DFT results

With DFT-r2SCAN, we obtain for ScPdAl in Pnma, orthorhombic an elastic constant (C44) of 63.9 GPa, an elastic constant (C55) of 9.0 GPa and an elastic constant (C66) of 37.4 GPa.
Calculations on CrTi₂O₅ in P1̄, triclinic with r2SCAN+U yield an elastic constant (C11) of 337 GPa, an elastic constant (C12) of 146 GPa, an elastic constant (C13) of 124 GPa, an elastic constant (C22) of 328 GPa, an elastic constant (C23) of 155 GPa and an elastic constant (C33) of 323 GPa.